DFT results

A surface Al atom (bonded to 6 Al, and to C of the adsorbate; 0.6 Å above the adsorbate-free surface's top heavy atom) beside the adsorbed product of the step AlMe2(OiPr) → AlMe(OiPr)* + Me* on bare Al(111) (coverage 0.91 per nm²) was studied in r2SCAN ΔSCF on r2SCAN+rVV10 geometries (remark: its lab check passed, but had no case like this; the product may have lower forms), where its Al 2p3/2 core-level binding energy relative to EF (calibrated against one experimental peak) equals 72.55 eV, its Al 2p3/2 relative binding energy (substrate line set to zero) equals -0.10 eV, its initial-state term of ΔEB(Al 2p3/2) relative to the substrate line equals -0.20 eV and its final-state relaxation term in BE(Al 2p3/2) − BE(substrate Al 2p3/2) equals 0.10 eV.

A surface Al atom (bonded to 3 N, and to N of the adsorbate; 0.1 Å above the adsorbate-free surface's top heavy atom; one of 3 alike) beside reacted W(NtBu)2(NMe2)2 (split into C10H24N3W (on Al and N) and C2H6N (on Al)) on bare, unpassivated (10-10) AlN (adsorbate coverage of 0.59 per nm²) was studied in HSE06 ΔSCF on r2SCAN+rVV10 geometries (remark: its lab check passed, but had no case like this; its calibration, in a metal, may not carry over; other products may be lower), where its BE(Al 2p3/2) relative to E_vac of the surface prior to adsorption (single-line experimental calibration) equals 77.53 eV.